Calculated properties

rhombohedral Th$_{3}$N$_{4}$ (space group R$\bar{3}$m, #166), (0001) surface plane, N-terminated, with Th beneath, from the bulk band edges by DFT-r2SCAN → ionization energy 4.4 eV
monoclinic GaAgTeS (space group Cc, #9), (010) surface plane, Ag-terminated, with Te beneath, from the bulk band edges by DFT-HSE06 → electron affinity 4.1 eV
triclinic TiCl$_{3}$ (space group P$\bar{1}$, #2) by DFT-HSE06 → calculated layer band gap 2.70 eV
Ba4TeSe2S (space group Imma), (013) surface, ending in half a plane of Ba over Te2SeS, from the bulk band edges by DFT-HSE06 → electron affinity 1.7 eV
Li8N2Se (space group I41md), Se vacancy by DD-RSH-CAM (remark: further charges may be stable) → transition level above valence band (+2/+1) 1.43 eV, transition level below conduction band (+2/+1) 2.30 eV, transition level above valence band (+1/0) 2.05 eV, transition level below conduction band (+1/0) 1.68 eV
rhombohedral Ni$_{3}$Mg$_{5}$O$_{8}$ (space group R$\bar{3}$m, #166) by r2SCAN+U → nearest neighbours (Mg–O) 2.09 Å, nearest neighbours (Ni–O) 2.10 Å
Ti3VN4 (space group Pm-3m), dilute Al solute by DFT-r2SCAN (remark: it replaces V; with a chemical potential of -1.68 eV for the replaced atom) → heat of solution from its element -1.40 eV
cubic ZrPtBa$_{2}$O$_{6}$ (space group Fm$\bar{3}$m, #225), N$_{O}$ by DFT-HSE06 → transition level above valence band (+1/0) 1.05 eV, transition level below conduction band (+1/0) 2.26 eV, transition level above valence band (0/-1) 1.58 eV, transition level below conduction band (0/-1) 1.73 eV